## Cr₃Se₄ in P1̄, triclinic, +1.5% biaxial strain in the (001) plane
HISS results
highest spin moment of any atom: 3.368 μB
expt.: unstrained Cr3Se4 (C2/m): ordered moment 3 μB (for Cr, 4.2 K, Cr II site)

## HfZr2S5Te in P1, -2% biaxial strain in the (001) plane
optPBE-vdW results
remark: doubtful
electron band mass: 0.50 m_e

## Zr₅Al₂B₃ in R3̄m, rhombohedral
PET-OMat-S (machine-learned potential) results
formation enthalpy: -0.40 eV atom⁻¹

## K₂AgCoCl₆ in P3̄m1, trigonal
r²SCAN results
electron band mass: 1.79 m_e

## IrCuAl₂ in Cmme, orthorhombic
LDA results
N(E) within ~0.2 eV of EF: 0.081 states/eV per atom

## CdHgZn₂S₄ in Pm, monoclinic, on the lattice of CdHgZn2Se4
GGA-PBEsol results
isotropic shear modulus μ (Hill approximation): 23.43 GPa
E_VRH: 56.93 GPa
Poisson's ratio (Hill): 0.215
vL (polycrystal): 3.707 km s⁻¹
vt (polycrystal): 2.234 km s⁻¹

## Sc₃PSe₂ in C2/c, monoclinic, on the lattice of Sc3PS2
r²SCAN results
calculated VBM–CBM gap: 0.00 eV

## MnFe2Ga in P4/mmm
PET-OMat-S (machine-learned potential) results
remark: not the ground state
formation enthalpy: -0.09 eV atom⁻¹